Calculated properties

V12RhAl3 (Pmmm) was studied in r2SCAN, where its mean Bader charge on vanadium atoms equals 0.26 e, its mean Bader charge on rhodium atoms equals -2.00 e and its mean Bader charge on aluminum atoms equals -0.39 e.

Within r2SCAN, CaMg8Ni4 (I4/mmm) is found to have a mean Bader charge on calcium atoms of 1.28 e, a mean Bader charge on magnesium atoms of 1.29 e and a mean Bader charge on nickel atoms of -2.91 e.